Calculated properties

compound, system, theory, remark, result
Al₂O₃-on-GaN heterostructure with (0001) substrate orientation, Ga atom (bonded to 2 N at 1.92 to 1.95 Å and 2 O at 1.93 to 1.97 Å; 1.8 Å from the defect's centre; 0.9 Å into the GaN from the interface at the Ga face (0001) of GaN) at an N vacancy (charge +3; 1.5 Å into the GaN from the interface at the Ga face (0001) of GaN) in a stack, r2SCAN ΔSCF on HSE06 geometries, atoms' shifts narrowly missed their lab check; one small model of the interface; the glass has partly ordered; includes a wider rearrangement of the stack; atoms move off their sites, core-level Ga 2p binding-energy shift (relative to the mean line inside the GaN without the defect) 1.86 eV
pristine nickel (111) substrate, "O atom (in C6H5CoO; bonded to C, and to Ni of the surface) of the adsorbed product of the step CoCp(CO)2 → Co(C5H5)(CO)* + CO*, at a coverage of 1.20/nm²", r2SCAN+rVV10, the product may have lower forms, bond length O-C 1.23 Å; bond length O-Ni (to the surface) 2.03 Å; height above the adsorbate-free surface's top heavy atom 2.0 Å
O interstitial near the amorphous HfO₂/amorphous Al₂O₃ interface, "0.9 Å into the amorphous HfO2 from interface 1, bonded to 1 Hf + 1 O at charge +2, bonded to 2 Al + 1 Hf at charge -2", HSE06, one site in one model; its depth differs with its charge; this method missed its lab check, isotropic O-17 hyperfine coupling of the atom with the most spin (charge state -1) -58.1 MHz
α-cristobalite SiO₂(101) slab with 4.9 single Si–OH groups per square nanometer of surface, "reaction O-AlEt2* + H2 → O-AlHEt* + C2H6 (co-reactant's ligand exchange; following O-H* + AlEt3 → O-AlEt2* + C2H6; the grafted Al is bonded to one O and one OH of the surface), A_cell = 1.63 nm²", r2SCAN+rVV10, not checked against measurements, "adsorption energy before reaction (negative if bound) -0.08 eV; reaction energy (from the separated reactants to the separated products) -0.23 eV; reaction energy (from the separated reactants to the separated products, at the best site found) -0.39 eV; reaction energy (from the separated reactants to the adsorbed products, before desorption) 0.13 eV"
"thermal ALD of MoSi2 on Si-terminated tetragonal MoSi2(112) from Mo(C6H6)2, then SiH3CH3", "doses: 10 Pa for 2 s then 100 Pa for 10 s, with 5 s purges", a mean-field microkinetic model on r2SCAN+rVV10//rev-vdW-DF2 (worse than guessing on published processes), "this model missed its lab check; the model has no sink for the precursor's carbon, so any that stays limits growth; saturation is unsure, as dense layers rebuild the surface; no growth of MoSi2; that may be false, as this functional puts deposition too far uphill; the lack of growth may be false, as a ligand can't leave in the model", net Mo growth per cycle (100 °C) 0.00 atoms/nm²; net Si growth per cycle (100 °C) 0.00 atoms/nm²
a-In-Ga-O (cation ratio In:Ga = 1:5), "O atom (bonded to 3 Ga at 1.88 to 1.95 Å) (the lower in coupling of 2 such), defect-free, melt-quenched sample 8", LAK on r2SCAN geometries, such values missed their lab check; a learned potential made the glass, quadrupole coupling C_Q of ¹⁷O 4.43 MHz
amorphous Al₂O₃ with 0.9 oxygen atoms per nm² of its clean surface exchanged for bromine at 2 Br per O, 1.11 nm² slab cell, r2SCAN+rVV10, "a rebuilt layer, which a real surface needn't reach; from a provisional projection; one patch of a glass that a learned potential made", mean ICOHP of the intact back bonds to O before the modification (surface Al bonded to 1 Br of the added atoms) -5.87 eV; mean ICOHP of the intact back bonds to O after the modification (surface Al bonded to 1 Br of the added atoms) -5.61 eV
the gas-phase oxygen transfer Rh(C2H4)2(acac) + N2O → RhO(C2H4)2(acac) + N2, acac: acetylacetonate, transition-state theory with Eckart tunneling on ωB97M-V//ωB97X-D3(BJ), "this method missed its lab check on rates; needs a change of spin, so may be far slower; a far lower saddle may exist", "log10 of the rate constant in cm³ molecule⁻¹ s⁻¹ (100 °C, triplet path, high-pressure limit) -37.1; log10 of the rate constant in cm³ molecule⁻¹ s⁻¹ (200 °C, triplet path, high-pressure limit) -31.8; log10 of the rate constant in cm³ molecule⁻¹ s⁻¹ (300 °C, triplet path, high-pressure limit) -28.4; log10 of the rate constant in cm³ molecule⁻¹ s⁻¹ (400 °C, triplet path, high-pressure limit) -25.9"
4H-SiC, "S replacing C adjacent to interstitial F, 4H polytype, charge -1, on the C site with 4 Si at 1.88 to 1.90 Å, atom: Si with 3 C at 1.85 to 1.86 Å, 1 S at 2.30 Å and 3 Si at 2.53 to 2.55 Å, 2.3 Å from the defect", r2SCAN, -, Bader charge of Si (ground state) 2.09 e; change in the Bader charge of Si (from the perfect crystal) -0.65 e
amorphous In-Ga-Zn oxide (In:Ga:Zn = 2:1:3), "O atom (neighbours Zn at 1.93 Å (which has 4 O), Zn at 1.93 Å (4 O), Zn at 1.93 Å (4 O)), defect-free, quenched sample 2, 1 eV broadening, energy scale calibrated to ZnO's measured peak", r2SCAN with a full core hole, such values missed their lab check; a learned potential made the glass, onset of the O K-edge absorption (where the cross-section reaches 0.25 Mb) 531.61 eV; centroid of the O K-edge absorption (over 528 to 548 eV) 538.40 eV; peak energy of the O K-edge absorption (1st of 2 peaks) 536.8 eV; peak energy of the O K-edge absorption (2nd of 2 peaks) 540.3 eV
a-Ga-Zn-O (cation ratio Ga:Zn = 1:5), "O atom (neighbours Ga at 1.89 Å (which has 4 O), Zn at 1.94 Å (4 O), Zn at 2.05 Å (4 O), Zn at 2.16 Å (4 O); 2.61 Å from the defect) at interstitial H (charge -1; as H on metal; nearest metals Zn at 1.7 Å, Zn at 2.0 Å, Zn at 2.4 Å, Zn at 2.5 Å and Zn at 2.9 Å)", r2SCAN ΔSCF, "not checked against measurements; a learned potential made the glass; usually not the lowest form at this charge; without the cell's charged background, about 0.2 eV higher per unit of positive charge", core-level O 1s binding-energy shift (relative to its element's mean in the defect-free film) -0.16 eV
4-atom Bi cluster on the bare TaC(100) surface, not reacted with the substrate, PBEsol, the same calculation in r2SCAN+rVV10 missed its lab check, energy of the heaped or upright form less the flat-lying form 0.91 eV
interstitial O near the interface of amorphous Al2O3 on amorphous In3GaZn2O8, "6.2 Å into the amorphous In3GaZn2O8 from interface 2, bonded to 1 In + 2 O at charge +2, bonded to 2 In + 1 Zn at charge -2, Fermi level at the VBM of amorphous In3GaZn2O8, against O2 molecules", HISS, one site in one model; not converged with the cell's size; not checked against measurements, formation energy (charge +2) -2.57 eV
"the aqueous cleavage of the Ge-Ge bond of Ge(OH)2-Ge on an edge of a ten-atom cage cut from germanium and capped with H, as on a (100) face (a cluster model of germanium) by water", "3 further explicit waters, in pure water, an alternative to the lowest path found, direct path with no adduct", r2SCAN-D4/SMD//B3LYP-D4, this method missed its lab check; ωB97M-V's barriers for Ge and SiGe are far above those from measured etch rates, Gibbs energy barrier at 25 °C (largest rise from the reactants or any minimum reached first) 115.2 kJ/mol
a-In-Ga-O (cation ratio In:Ga = 2:1), "In atom (with a share of the trapped electrons; neighbours O at 2.08, 2.15, 2.27 and 2.33 Å; nearest metal In at 2.83 Å; 1.94 Å from the defect) at an O vacancy (charge 0; the missing O was bonded to 2 In and 1 Ga; nearest metals In at 1.7 Å, In at 1.9 Å, Ga at 2.0 Å, In at 3.6 Å and In at 3.8 Å)", LAK ΔSCF on r2SCAN geometries, not checked against measurements; a learned potential made the glass, core-level In 3d binding-energy shift (relative to its element's mean in the defect-free film) -0.55 eV
Al(C₂H₅)₃ on the mixed aluminum/ruthenium-terminated RuAl (110) surface, -, RPBE//rev-vdW-DF2, the same calculation in rev-vdW-DF2 missed its lab check, "adsorption energy (negative if bound) -0.56 eV; formation energy (against Al(s), CH4(g) and H2(g)) 4.40 eV"